r2SCAN meta-GGA gives interstitial platinum (Pt_i) diffusion in ZrB2 (No. 191) (remark: not checked against measurements) an energy of the true interstitial relative to the lowest-energy configuration, in which it occupies a host site of 4.13 eV.
RPBE on r2SCAN geometries gives interstitial tungsten (W_i) diffusion in HfB2 (No. 191) (remark: not checked against measurements) an energy of the true interstitial relative to the lowest-energy configuration, in which it occupies a host site of 0.77 eV.
r2SCAN meta-GGA predicts that interstitial bismuth (Bi_i) diffusion in Ta4N5 (No. 87) (remark: not checked against measurements) has an energy of the true interstitial relative to the lowest-energy configuration, in which it occupies a host site of 1.13 eV.